At the ωB97X-D3(BJ) level, the gas-phase product complex Hf(N(CH3)2)3(SiH3)·SiH3N(CH3)2 from the silylation Hf(N(CH3)2)4 + Si2H6 (singlet state) shows an entropy minus the summed entropies of the isolated reactants, all at 1 bar and 298 K of -189.0 J/(mol K) and a sum of Hirshfeld charges on the atoms of the first reactant of 0.14 e.